Computed values

the surface step CH3C* + O* → CH2C* + OH* on the (111) face of nickel was studied in r²SCAN+rVV10//rev-vdW-DF2 (remark: not checked against measurements), where its Δ_rE for separately adsorbed species equals 0.17 eV.
Within HSE06 on r²SCAN geometries, a Zn atom (neighbours O at 2.03, 2.06, 2.08, 2.14 and 2.48 Å; nearest metal Zn at 2.93 Å; 2.38 Å from the defect) at interstitial H (charge 0; as H on metal; nearest metals Zn at 1.8 Å, Zn at 2.4 Å, Zn at 2.4 Å, Zn at 2.7 Å and Zn at 3.1 Å) in amorphous oxide with a metal composition of In:Ga:Zn = 1:1:2 (remark: a learned potential made the glass; this form is never the stable one in HSE06) is found to have a s-channel spin population in the atom's projector augmented-wave sphere of -0.003 electrons, a p-orbital spin population in the atom's PAW sphere of -0.002 electrons and an on-site d spin population (PAW sphere) of 0.004 electrons.
Within DFT-HSE06, rhombohedral Pd4Y3 (space group R-3) (at the r2SCAN equilibrium geometry) is found to have a mean Fermi velocity v_F of 5.20 ×10⁵ m/s.
Within DFT-r2SCAN, an In atom (bonded to 6 O; 3.95 Å from the defect) at interstitial H (charge -1; as H on metal; nearest metals In at 1.8 Å, Zn at 2.1 Å, In at 2.6 Å, Zn at 2.8 Å and In at 3.0 Å) in amorphous oxide with a metal composition of In:Ga:Zn = 4:1:1 (remark: not checked against measurements; a learned potential made the glass; usually not the lowest form at this charge; without the cell's charged background, about 0.2 eV higher per unit of positive charge; with the core hole its sign may differ) is found to have an initial-state chemical shift of the In 1s binding energy from its mean in the defect-free film of 0.27 eV and an initial-state contribution to the In 1s binding energy shift, referenced to the same atom with no defect present of 0.09 eV.
Within HSE06 on r²SCAN geometries, an O atom (neighbours Zn at 1.97 Å (which has 4 O), In at 2.12 Å (6 O), In at 2.20 Å (4 O), In at 2.39 Å (6 O); 3.05 Å from the defect) at an O vacancy (charge +1; the missing O was bonded to 2 In and 1 Zn; nearest metals In at 1.6 Å, Zn at 2.1 Å, In at 2.5 Å, In at 2.6 Å and Zn at 2.7 Å) in amorphous In-Zn oxide (In:Zn = 5:1) (remark: not checked against measurements; a learned potential made the glass; it may ionize in a larger cell; this form is never the stable one in HSE06) is found to have an oxygen-17 isotropic hyperfine coupling (HFC) of -62.8 MHz, a smallest-magnitude principal value of the ¹⁷O hyperfine tensor of -48.5 MHz, a principal ¹⁷O HFCC (middle in magnitude) of -48.9 MHz and a ¹⁷O HFC tensor principal value of greatest magnitude of -90.9 MHz.
Within scalar-relativistic r²SCAN, the phosphorus–zirconium neutral-atom pair in isolation (interaction energy as a fraction of the bare internuclear repulsion, lowest state identified) (remark: not checked against measurements) is found to have a ratio of the interatomic potential to the unscreened nuclear Coulomb repulsion at 0.2 Å of 0.254, a ratio of the interatomic potential to the unscreened nuclear Coulomb repulsion at 0.25 Å of 0.195, a ratio of the interatomic potential to the unscreened nuclear Coulomb repulsion at 0.3 Å of 0.153, a ratio of the interatomic potential to the unscreened nuclear Coulomb repulsion at 0.35 Å of 0.123, a ratio of the interatomic potential to the unscreened nuclear Coulomb repulsion at 0.4 Å of 0.101 and a ratio of the interatomic potential to the unscreened nuclear Coulomb repulsion at 0.45 Å of 0.0832.
Within DFT-r2SCAN, the 12 non-hydroxyl O atoms (those within 4 Å of the defect) at interstitial H (charge +1; as a hydroxyl; nearest metals Ga at 2.5 Å, Zn at 2.6 Å, Zn at 2.7 Å, In at 2.7 Å and Zn at 3.1 Å) in glassy InGaZnO4 (remark: not checked against measurements; a learned potential made the glass; without the cell's charged background, about 0.2 eV higher per unit of positive charge) is found to have an average initial-state O 1s BE shift vs. the same atoms in the defect-free cell of 0.12 eV.
Within r²SCAN-D4/SMD//B3LYP-D4, the aqueous cleavage of the Si-N bond of Si(NH2)3-NHSiH3 (a cluster model of silicon nitride) by water (helped by acetic acid) (1 M etchant, 3 more waters treated explicitly, associative channel) (remark: this method missed its lab check) is found to have a complexation free energy at 25 °C (reactant complex minus separated reactants) of -4.9 kJ/mol, a G(TS1) − G(separated reactants) for Si–O formation at 25 °C of 20.7 kJ/mol, a G(first intermediate, adduct) − G(separated reactants) at 25 °C of -11.1 kJ/mol, a Gibbs free energy of the second intermediate (adduct) relative to the separated reactants at 25 °C of -14.4 kJ/mol, a G(TS3, H transfer) − G(isolated reactants) at 25 °C of -2.1 kJ/mol and a ΔG(separated reactants → adduct IM3) at 25 °C of -37.1 kJ/mol.
orthorhombic Ge2Pt (space group Pnnm) (after r2SCAN structural relaxation, unit cell with c < a < b) was studied in HSE06 + Boltzmann transport with a constant mean free path (remark: not checked against measurements), where its orbital MR (B ⊥ I, Bλ = 100 T nm, three-axis average) equals 1.8 %, its orbital MR (B ⊥ I, Bλ = 1000 T nm, three-axis average) equals 55 %, its three-axis-averaged longitudinal orbital magnetoresistance at Bλ = 100 T·nm equals 0.64 % and its three-axis-averaged longitudinal orbital magnetoresistance at Bλ = 1000 T·nm equals 16 %.
The reaction NH2(surface) + 1/2 F2(g) → F(surface) + 1/2 N2(g) + H2(g) on rearranged NH2/NH-terminated amorphous Si3N4 after replacement of 0.9 NH2/nm² with F (lateral cell area of 1.16 nm²) was studied in rev-vdW-DF2//r²SCAN+rVV10 (remark: not checked against measurements; its edge-sharing tetrahedra may be unusually reactive; one patch of a glass that a learned potential made), where its cumulative average reaction energy up to this coverage, starting from zero equals -2.88 eV.
Within DFT-PBEsol, O-deficient, Ba-doped monoclinic Hf0.5Zr0.5O2 (P21/c), 3.12% of cation sites holding Ba and 1.56% of O sites empty for charge neutrality (Zr16Hf15BaO63 SQS supercell, one configuration, matched to the polar phase's (111) plane at -1% biaxial strain, own lowest-energy orientation) (remark: not checked against measurements; the monoclinic phase is strongly distorted) is found to have a mean static relative permittivity at constant strain of 26.7, a clamped static ε_⊥, with the long axis at approx. 55° and the twofold axis at approx. 55° to the film normal and the normal within its acute angle of 27.2, an orientationally averaged ε_∞ of 5.10, a lowest principal low-frequency permittivity at constant strain, electronic plus ionic of 19.6, an intermediate principal value of the clamped static dielectric tensor of 26.5 and a greatest principal value of the static relative permittivity tensor at zero strain change of 34.1.
Within PBEsol ΔSCF on r²SCAN+rVV10 geometries, a surface Cu atom (bonded to 9 Cu, and to N of the adsorbate; 0.1 Å above the adsorbate-free surface's top heavy atom) beside intact adsorbed 1,2,4-triazole on adsorbate-free Cu(111) (coverage 1.14 × 10¹⁴ cm⁻²) (remark: its lab check passed, but had no case like this) is found to have a Cu 2p3/2 binding energy (referenced to the Fermi level, calibrated to one measured line) of 932.62 eV and a Cu 2p3/2 BE shift from the substrate signal of -0.19 eV.
Co at the (11-23)[1-100] symmetric tilt grain boundary in hcp Ru (substituting for Ru, 1.21 solute atoms per nm²) was studied in DFT-PBEsol (remark: the functionals differ on the solute's moment), where its m_Co, magnetic moment of the Co solute equals 0.76 μB.
Within r²SCAN-D4//ωB97X-D3(BJ), the gas-phase dissociative ionization e⁻ + MoCl5(SMe2) → MoCl5⁺ + Me2S + 2 e⁻ (remark: not checked against measurements) is found to have an E_th (thermochemical, 0 K) of 9.74 eV.
Within rev-vdW-DF2//r²SCAN+rVV10, NH3 adsorbed on bare α-quartz SiO2(0001) with siloxane-bridge termination (molecularly adsorbed at 0.70 per nm²) (remark: not checked against measurements) is found to have an adsorption energy, defined as E(adsorbate/surface) − E(surface) − E(free adsorbate) of -0.17 eV.
interstitial H near SiO2 on Si-strained Si0.75Ge0.25(110) (0.1 Å into the Si0.75Ge0.25 from interface 2, bonded to 2 Si at charge +1, bonded to 1 Si at charge -1, Fermi level at the VBM of Si0.75Ge0.25, against H2 molecules) was studied in HISS (remark: one site in one model; not checked against measurements), where its E_form(q = 0) equals 1.52 eV and its E_form(q = -1) equals 2.00 eV.
Within DFT-HSE06, interstitial C in diamond-cubic Ge (space group Fd-3m) (in its lowest form at each charge) is found to have a lowest of the three principal elastic dipole components, charge +1, Fermi level pinned to the VBM (positive = lattice dilation) of -2.4 eV, a second-largest principal value of the elastic dipole tensor P_ij at q = +1 with the Fermi level at the valence band edge (positive sign for expansion) of 7.4 eV and an elastic dipole tensor, max. principal value (q = +1, E_F at VBM, > 0 for expansion) of 14.5 eV.
the reaction SiF3CH3* → CH3* + SiF3* on Si-terminated C54-TiSi2(111) was studied in rev-vdW-DF2 (remark: not checked against measurements), where its Δ_rE for separately adsorbed species equals 0.06 eV.
Within DFT-r2SCAN, the Ge_Ti defect in tetragonal BaO3Ti (space group P4mm) (remark: the perfect host is probably unstable at 0 K) is found to have an unpaired electron number in the q = +1 state of 1 and an unpaired electron number in the q = 0 state of 0.0.
An In atom (neighbours O at 2.12, 2.15, 2.16, 2.22, 2.38 and 2.63 Å; nearest metal Ga at 3.00 Å; 2.86 Å from the defect) at an O vacancy (charge +2; the missing O was bonded to 3 In; nearest metals In at 2.4 Å, In at 2.6 Å, In at 2.9 Å, In at 2.9 Å and Zn at 3.2 Å) in amorphous In-Ga-Zn oxide (In:Ga:Zn = 10:1:1) was studied in DFT-r2SCAN (remark: not checked against measurements; a learned potential made the glass; without the cell's charged background, about 0.2 eV higher per unit of positive charge; with the core hole its sign may differ), where its initial-state chemical shift of the In 1s binding energy from its mean in the defect-free film equals 1.04 eV and its initial-state contribution to the In 1s binding energy shift, referenced to the same atom with no defect present equals 0.66 eV.
the MnP-type NiSi(010) / 15.8 O atoms per nm² / MnP-type NiSi(010) junction (listed from the bottom up, close-packed rows parallel) was studied in LAK + Landauer transport (remark: the same calculation in r2SCAN missed its lab check on sharp joins of pure metals; an idealized interface; a lower structure may exist), where its area-normalized resistance equals 52.2 fΩ m², its average electron reflection coefficient equals 96.7 % and its area-normalized Landauer conductance equals 0.01853 ×10¹⁵ S/m².
the gas-phase reaction Cu(OEt) → Cu + OEt was studied in ωB97M-V//PBE0-D3(BJ) (remark: not checked against measurements), where its bond dissociation enthalpy at 298 K equals 246.9 kJ/mol, its Gibbs free energy change of the reaction at 298 K and 1 bar equals 209 kJ/mol, its Gibbs free energy change of the reaction at 500 K and 1 bar equals 183 kJ/mol and its Gibbs free energy change of the reaction at 700 K and 1 bar equals 156 kJ/mol.
Within HSE06 on r²SCAN geometries, an O atom (neighbours Ga at 1.90 Å (which has 3 O), Zn at 1.93 Å (3 O), Zn at 2.03 Å (4 O), Zn at 2.22 Å (6 O); 2.54 Å from the defect) at an O vacancy (charge +1; the missing O was bonded to 2 Ga and 2 Zn; nearest metals Ga at 1.8 Å, Ga at 1.8 Å, Zn at 2.3 Å, Zn at 2.4 Å and Zn at 3.5 Å) in amorphous Ga-Zn mixed oxide with a molar Ga-to-Zn ratio of 1:1 (remark: not checked against measurements; a learned potential made the glass; this form is never the stable one in HSE06) is found to have an oxygen-17 isotropic hyperfine coupling (HFC) of -81.0 MHz, a smallest-magnitude principal value of the ¹⁷O hyperfine tensor of -64.0 MHz, a principal ¹⁷O HFCC (middle in magnitude) of -64.0 MHz and a ¹⁷O HFC tensor principal value of greatest magnitude of -113 MHz.
Within ωB97X-D3(BJ), gaseous Ir(O2CH)3 (name: tris(formato)iridium) is found to have a distance from central Ir to ligand O of 2.075 Å, a θ_min(O–Ir–O) of 63 degrees and a θ_max(O–Ir–O) of 166 degrees.